| formula | space group | method | hole mass (harmonic mean over directions) [m_e] |
|---|---|---|---|
| RaPdCl6 | R-3m | optB86b-vdW | 1.500 |